rMGGAC predicts that a (010) film of MgTe (about 14 Å thick, with Se for the outermost Te) has an ionization potential of 6.1 eV.

r2SCAN+D3(BJ) predicts that the (0 0 1) surface of SrMgGe in Pnma, #62 (16.9 Å thin film) has an ionization potential of 2.2 eV.

r2SCAN+SOC predicts that the (112̄0) surface of CsZnAs in P6̄m2, #187 (10.6 Å thin film) has an ionization potential of 3.4 eV.

DFT (PBEsol) gives the (0 1 0) surface of lead hafnium oxide in P2₁/m, #11 (6.9 Å thin film) an ionization potential of 5.6 eV.

hybrid DFT (HSE06) gives the (1 1 0) surface of RbKMnF₆ in F4̄3m, #216 (8.8 Å thin film) an ionization potential of 9.7 eV.

DFT (PBEsol) predicts that the (0 0 1) surface of cubic ruthenium diselenide (12.0 Å thin film) has an ionization potential of 5.0 eV.

DFT (r2SCAN) gives the (1 1 0) surface of TiGeO₄ in C2/m, #12 (3.5 Å thin film) an ionization potential of 8.1 eV.

DFT (PBEsol) predicts that the (110) surface of BeCd2O3 in Cmc21 (15.0 Å film) has an ionization potential of 5.5 eV.

HISS gives the (1 0 0) surface of K₂PtH₄ in P4₂/mnm, #136 (11.1 Å thin film) an ionization potential of 5.8 eV.

optPBE-vdW predicts that a 2D sheet of InAlS₃ in C2/m, #12 (2-layer-thick film) has an ionization potential of 7.0 eV.

PBEsol+D3(BJ) gives the (0 0 1) surface of Ga₄SiO₈ in C2/m, #12 (15.1 Å thin film) an ionization potential of 6.6 eV.

hybrid DFT (HSE06) gives the (101̄0) surface of CmCl₃ in P6₃/m, #176 (19.1 Å thin film) an ionization potential of 8.5 eV.

revTPSS predicts that a sheet of AlSe has an ionization potential of 5.4 eV.

hybrid DFT (HSE06) gives the (112̄0) surface of Al₄PAs₃ in P3m1, #156 (4.0 Å thin film) an ionization potential of 6.3 eV.

hybrid DFT (HSE06) predicts that the (10-11) surface of V2S3 in R-3c (4.6 Å film) (remark: doubtful) has an ionization potential of 5.9 eV.

hybrid DFT (HSE06) gives a thin film exposing the (010) face of GaAlN₂ (thickness ~8 Å, In replacing the outermost Ga atoms) an ionization potential of 4.2 eV.

DFT (PBEsol) gives the (001) surface of Ba5Bi2O2 in C2/m (15.5 Å film) an ionization potential of 2.6 eV.

HISS gives the (1 0 0) surface of NaMg₂InSe₄ in I4̄2m, #121 (12.5 Å thin film) an ionization potential of 6.5 eV.

GAM gives the (101̄0) surface of Ga₂AlAs₃ in P31m, #157 (6.0 Å thin film) an ionization potential of 5.2 eV.

HSE12s predicts that the (1 0 0) surface of SrCaSb in I4/mmm, #139 (9.7 Å thin film) has an ionization potential of 2.6 eV.

hybrid DFT (HSE06) gives the (0 1 0) surface of Cd₂HgTe₃ in Cc, #9 (6.9 Å thin film) an ionization potential of 5.7 eV.

DFT (r2SCAN) predicts that a thin film exposing the (110) face of Ca₃SnSe₄ (parent-cubic {100} orientation, thickness of about 12 Å, with replacement of the outermost calcium by cadmium) has an ionization potential of 5.0 eV.

hybrid DFT (HSE06) gives a 2D sheet of MoTlOCl₄ an ionization potential of 7.3 eV.

DFT (r2SCAN) predicts that the (0 1 0) surface of PbCd₂ZnSe₄ in Cm, #8 (4.2 Å thin film) has an ionization potential of 5.7 eV.